First-principles data

Calculations on Sc₂PbTiO₆ (space group #146) with HSE yield a formation energy per atom of -2.97 eV/atom. Calculations on Ta₂W₄Mo (space group #166) with optPBE-vdW yield a formation energy per atom of -0.12 eV/atom. Calculations on ordered Mg₃In₀.₅Al₀.₅ (space group #38) with DFT-LDA yield a formation energy per atom of -0.03 eV/atom. With GGA-PBEsol, we obtain for BaCa3Zn2 (space group P4mm) a formation energy per atom of -0.13 eV/atom. With RPA@r²SCAN, we obtain for ScAlO₃ (space group #167) a formation energy per atom of -3.51 eV/atom. With HSE, we obtain for Li₂TlAsBr₆ (space group #148) a formation energy per atom of -1.08 eV/atom. With SCAN, we obtain for Ca₂CdO₃ (space group #71) (remark: doubtful: it includes the strain energy of another functional's geometry) a formation energy per atom of -2.63 eV/atom. With r²SCAN, we obtain for LaCuOSe (space group P4/nmm) a formation energy per atom of -2.22 eV/atom. Calculations on InPO₂ (space group #166) with SevenNet-l3i5 (machine-learned potential) (remark: doubtful: it relaxed to a cell whose proportions differ from the given one's by over 8%) yield a formation energy per atom of -0.85 eV/atom. Calculations on LaSnSbS6 (space group P312) with r²SCAN yield a formation energy per atom of -0.85 eV/atom. With mBEEF, we obtain for FeIr₂Rh (space group #119) a formation energy per atom of -0.12 eV/atom. With GGA-PBEsol, we obtain for SrPdO3 (space group P6322) a formation energy per atom of -1.58 eV/atom. Calculations on LaInS₂ (space group #166) with MACE-MPA-0 (machine-learned potential) yield a formation energy per atom of -1.43 eV/atom. With r²SCAN, we obtain for LaMnGa (space group #129) (remark: not the ground state; doubtful) a formation energy per atom of -0.45 eV/atom. With SCAN+rVV10, we obtain for Au₂AgSn₂ (space group #156) (remark: doubtful: it includes the strain energy of another functional's geometry) a formation energy per atom of -0.07 eV/atom. Calculations on Sr₄CdPbP₂As₂ (space group #6) with GGA-PBEsol yield a formation energy per atom of -0.81 eV/atom. Calculations on VMo₂N₃ (space group #155) with DFT-LDA yield a formation energy per atom of -1.29 eV/atom. Calculations on Zr2SSe3 (space group P-1) with rVV10 yield a formation energy per atom of -1.40 eV/atom. Calculations on PdCuAl₂ (space group #225) with SevenNet-0 (machine-learned potential) yield a formation energy per atom of -0.55 eV/atom. With DFT-LDA, we obtain for CdRhPdZn (space group F-43m) a formation energy per atom of -0.34 eV/atom. Calculations on HgMg₅S₃Se₃ (space group #156) with BEEF-vdW yield a formation energy per atom of -1.15 eV/atom. Calculations on CaZn2SiAs (space group I4mm) with DFT-LDA yield a formation energy per atom of -0.38 eV/atom. Calculations on AgBC₄P₂N₂ (space group #35) with PET-OMAD-S (machine-learned potential) yield a formation energy per atom of 0.70 eV/atom. With optB88-vdW, we obtain for AsBi3P2 (space group Cm) a formation energy per atom of 0.10 eV/atom.